Simulation summary

Crystal, Symmetry, Functional, Remark, Mixing energy relative to Tl₂SnCl₆ and Cs₂SnCl₆ in the Fm3̄m structure [meV per atom]
cubic Cl₆CsSnTl, F4̄3m, DFT (LDA), doubtful: the cell and its end members may not have kept one structure, 6.457